With r²SCAN on HSE06 geometries, we obtain for an Ir substitutional on Ge in argutite (germanium(IV) oxide) (charge 0, spin 1/2, about D2h symmetry, nucleus: Ir with 6 O at 1.94 to 1.97 Å, part of the defect and with the most spin) (remark: transition-metal guests' couplings missed their lab check; the orbital term is left out, and may be large; the isotropic part lacks core polarization; in a test radical the isotropic part was over 25% off the all-electron value) an anisotropic ¹⁹³Ir hyperfine constant b (A∥ = a + 2b) of -18.7 MHz.
Calculations on interstitial Ir in α-quartz SiO2 (P3221) (charge 0, spin 1/2, about C1 symmetry, nucleus: Ir with 2 O at 1.97 to 2.11 Å and 1 Si at 2.25 Å, part of the defect and with the most spin) with PBEsol on HSE06 geometries (remark: transition-metal guests' couplings missed their lab check; the orbital term is left out, and may be large; the isotropic part lacks core polarization) yield an anisotropic ¹⁹³Ir hyperfine constant b (A∥ = a + 2b) of -16.1 MHz.
With r²SCAN on HSE06 geometries, we obtain for an Ir interstitial defect in beta-trisilicon tetranitride (charge 0, spin 1/2, about C1 symmetry, nucleus: Ir with 3 N at 2.23 to 2.43 Å and 1 Si at 2.34 Å, part of the defect and with the most spin) (remark: transition-metal guests' couplings missed their lab check; the orbital term is left out, and may be large; the isotropic part lacks core polarization; in a test radical the isotropic part was over 25% off the all-electron value) an anisotropic ¹⁹³Ir hyperfine constant b (A∥ = a + 2b) of -11.8 MHz.
Calculations on an Ir substitutional on Ga in gallium mononitride (charge -1, spin 3/2, about C3v symmetry, nucleus: Ir with 4 N at 2.11 to 2.14 Å, part of the defect and with the most spin) with r²SCAN on HSE06 geometries (remark: transition-metal guests' couplings missed their lab check; the orbital term is left out, and may be large; the isotropic part lacks core polarization; in a test radical the isotropic part was over 25% off the all-electron value) yield an anisotropic ¹⁹³Ir hyperfine constant b (A∥ = a + 2b) of 1.07 MHz.